{"compound": "Rh2Ni3", "space_group": "Immm", "method": "HSE06", "magnetic moment per atom [μ_B/atom]": 1.00}
{"compound": "Nb1 O8 Sc2 Ta1", "space_group": "Immm, no. 71", "system": "N_O center (next to 2 Sc and 1 Ta), 4.17% N", "method": "PBEsol", "total spin magnetic moment of the cell [μ_B]": 0.999, "largest single-site spin moment (m_max) [μ_B]": 0.482}
{"compound": "Co1 Fe9 Mn2", "space_group": "P-6m2, no. 187", "method": "PBEsol", "remark": "not the ground state", "bulk modulus K [GPa]": 290}
{"compound": "Au1 Bi1 O2", "space_group": "P21/m, no. 11", "method": "r2SCAN", "ΔEf [eV per atom]": -0.82}
{"compound": "alpha-MoB2", "space_group": "P6/mmm, no. 191", "method": "HSEsol", "electronic density of states near the Fermi level (within about 0.4 eV) [states/eV per atom]": 0.388}
{"compound": "Ti2W", "space_group": "P21/m", "system": "(010) surface, 6.7 Å film", "method": "EAM (force field)", "specific surface energy [J m⁻²]": 1.69}
{"compound": "Au3 Pd4 Ti1", "space_group": "I4/mmm, no. 139", "system": "H_i× center, 32-atom cell, from the pure elements", "method": "optPBE-vdW", "remark": "doubtful: it includes the strain energy of another functional's geometry", "formation energy E_f [eV]": 0.64}
{"compound": "Ti1 V3", "space_group": "Cmcm, no. 63", "system": "(110) facet, 9.9 Å film", "method": "PET-OMAD-S (machine-learned potential)", "specific surface energy [J m⁻²]": 2.23}
{"compound": "Ba1 O6 Ru1 V1", "space_group": "P312, no. 149", "method": "HSE12", "remark": "not the ground state", "hole conductivity effective mass (directional harmonic mean) [m0]": 1.228, "largest single-site spin moment (m_max) [μ_B]": 1.863}
{"compound": "La1 Rh1 Sn2", "space_group": "C2/m, no. 12", "system": "Ba_La center (14-fold site), 1 in 8", "method": "PBEsol", "electronic density of states near the Fermi level (within about 0.4 eV) [states/eV per atom]": 0.530}
{"compound": "Mg2 O7 Zn5", "space_group": "C2/m, no. 12", "method": "PBEsol", "calculated widest band gap in the vicinity of the Fermi level [eV]": 1.534, "calculated occupied-unoccupied gap [eV]": 1.534}
{"compound": "Co4 Ga3 Zn1", "space_group": "P4/mmm, no. 123", "system": "(110) facet, 10.0 Å film", "method": "PBEsol", "electronic density of states near the Fermi level (within about 0.2 eV) [states/eV per atom]": 0.900}
{"compound": "Co5 Fe2 Ir1", "space_group": "I4/mmm, no. 139", "system": "Co_Fe× center, 32-atom cell", "method": "r2SCAN+rVV10", "electronic density of states near the Fermi level (within about 0.4 eV) [states/eV per atom]": 0.704, "spin polarization near EF [%]": -64.37, "total spin magnetic moment of the cell [μ_B]": 63.74, "largest single-site spin moment (m_max) [μ_B]": 3.001}
{"compound": "Mg1 N2 V1", "space_group": "R-3m, no. 166", "system": "(10-10) facet, 5.0 Å film", "method": "PBEsol", "electronic density of states near the Fermi level (within about 0.2 eV) [states/eV per atom]": 0.187, "spin polarization near EF [%]": 34.95, "largest single-site spin moment (m_max) [μ_B]": 0.953}
{"compound": "Cl6 K2 Pu1", "space_group": "C2/m, no. 12", "method": "TASK", "largest single-site spin moment (m_max) [μ_B]": 4.476}
{"compound": "Ta3 W13", "space_group": "Amm2, no. 38", "system": "C_i× center, 32-atom cell", "method": "PBEsol", "electronic density of states near the Fermi level (within about 0.4 eV) [states/eV per atom]": 0.427}
{"compound": "Al1 Ga7 Se8", "space_group": "P3m1, no. 156", "system": "Se_Ga× center (site 6 of 7), 48-atom cell", "method": "LDA", "remark": "doubtful: the moment doesn't fit the electron count, so bands are partly filled on this k-mesh", "total spin magnetic moment of the cell [μ_B]": 0.854, "largest single-site spin moment (m_max) [μ_B]": 0.362}
{"compound": "Cu2 Ge1 Sn1 Y2", "space_group": "P3m1, no. 156", "method": "MACE-MPA-0 (machine-learned potential)", "atomic volume [A^3/atom]": 20.5}
{"compound": "Cd4 Hg1 S5", "space_group": "Imm2, no. 44", "method": "HSE06", "atomic volume [A^3/atom]": 25.6}
{"compound": "Bi1 Cu1 Pd14", "space_group": "Amm2, no. 38", "system": "V_Pd× center (site 3 of 7), 32-atom cell, from the pure elements", "method": "PBEsol", "formation energy E_f [eV]": 1.16}
{"compound": "Al1 Cu8", "system": "thin (100)-oriented layer, about 8 Å thick ({110} on the underlying cubic axes)", "method": "r2SCAN", "calculated VBM–CBM gap [eV]": 0.00}
{"compound": "Cu1 Ge2 Ta1", "space_group": "P4/nmm, no. 129", "system": "Ge_Cu× center, 32-atom cell", "method": "rev-vdW-DF2", "electronic density of states near the Fermi level (within about 0.4 eV) [states/eV per atom]": 0.351}
{"compound": "Ga2 Nb3 W3", "space_group": "R32, no. 155", "method": "SevenNet-l3i5 (machine-learned potential)", "bulk modulus K [GPa]": 200}
{"compound": "C2 Mg1 S1 Sc4", "space_group": "P-6m2, no. 187", "system": "(11-20) facet, 8.4 Å film", "method": "PET-OMat-S (machine-learned potential)", "specific surface energy [J m⁻²]": 1.32}
{"compound": "Cu1 Mo2 O8 Zn1", "space_group": "P-1, no. 2", "method": "PBEsol", "density ρ [g/cm^3]": 5.424, "average nearest-neighbour interatomic distance [Å]": 1.833, "a-axis lattice constant [Å]": 4.726, "average nearest-neighbor distance around Cu (CN = 4) [Å]": 1.937, "average nearest-neighbor distance around Zn (CN = 4) [Å]": 2.006}
{"compound": "Al3 Rh1 Sc3 Sn2", "space_group": "P-62m, no. 189", "system": "(10-10) facet, 12.0 Å film", "method": "SevenNet-0 (machine-learned potential)", "specific surface energy [J m⁻²]": 0.98}
{"compound": "Cr3Pt2Au3", "space_group": "Cmmm", "method": "r2SCAN", "remark": "not the ground state", "average nearest-neighbor distance around Au (CN = 12) [Å]": 2.839}
{"compound": "MgHf2Ni2", "space_group": "P4/mbm", "system": "(100) surface, 3.6 Å film", "method": "rMS-RPBEl", "vacuum work function [eV]": 3.43}
{"compound": "Po1 Y1", "space_group": "Fm-3m, no. 225", "system": "V_Y× center, 32-atom cell, Y-rich", "method": "PBEsol", "formation energy E_f [eV]": -0.20}
{"compound": "Cu1 Sb2 Yb1", "system": "thin (100)-oriented layer, about 13 Å thick, with Y for the outermost Yb", "method": "MS-B86bl", "vacuum work function [eV]": 3.85}
{"compound": "Ir1 Mo3 Ta4", "space_group": "Pmmm, no. 47", "system": "V_Mo× center (8-fold site), 32-atom cell", "method": "r2SCAN", "average outward relaxation of the first-neighbor shell around the defect [Å]": -0.046, "maximum change in position of a host atom [Å]": 0.051}
{"compound": "Ag2 Se1 Si1 Te2", "space_group": "Cmc21, no. 36", "method": "LDA", "remark": "doubtful: the gap is so narrow that the bands may be inverted", "average electron effective mass [m0]": 0.08}